Calculated properties

Compound	Space group	Method	Computed energy gap [eV]
YPaH6	Pm-3	r2SCAN	0.00